DFT results

| crystal | symmetry | system | functional | remark | result |
|---|---|---|---|---|---|
| Rh8Co | I4/mmm | (001) surface, 3.7 Å film | HSE06 | not the ground state | computed VBM–CBM gap 0.00 eV |
| SrIn2SnO6 | R-3 | (11-20) surface, 5.5 Å film | HSE06 | - | E_vac − E_VBM 7.08 eV |
| Be2SiCN4 | I-4 | - | SG4 | - | hole eff. mass (directional harmonic avg.) 0.663 mₑ; mixing energy relative to BeCN₂ and BeSiN₂ in the I4̄2d structure 71.99 meV/atom |
| ScTe | P6₃/mmc | Se at the Te position (site 2 of 2), on 1 of 16 sublattice sites | PBEsol | - | substitution energy -0.64 eV |
| LaVN2 | P3121 | - | HSE06 | - | mean density of states in a window of roughly ±0.4 eV centred on EF 0.437 states/eV per atom |
| Br₂CdCl₂Rb₂ | I4/mmm | I at the Br position, on 1 of 10 sublattice sites | PBEsol | - | computed maximum bandgap in the neighbourhood of the Fermi energy 2.659 eV; computed E_LUMO − E_HOMO 2.659 eV |
| SSe₂Sr₃ | Immm | (010) slab, thickness t = 6.1 Å | rSCAN | - | E_vac − E_VBM 4.80 eV |
| β-MoSi₂ | P6₂22 | Ti at the Si position, on 1 of 18 sublattice sites | HISS | - | computed maximum bandgap in the neighbourhood of the Fermi energy 0.356 eV; computed E_LUMO − E_HOMO 0.356 eV |